First-principles data

- clean Ru(0001), reaction Ru(tmm)(CO)3 → C7H5O3Ru* + H* (by C-H scission; Ru(tmm)(CO)3 = tricarbonyl(trimethylenemethane)ruthenium) at a full inhibitor layer of 1,2,4-triazole (bound by triazole → C2H3N3*; 3.8 per nm²), less one molecule per cell,, A = 1.57 nm² per cell: r2SCAN+rVV10 (remark: the inhibitors move aside, over an unknown barrier) net Bader charge of the reacting Ru atom at the TS 0.14 e, net Bader charge of the reacting C atom at the TS -0.34 e, net Bader charge of the reacting H atom at the TS -0.04 e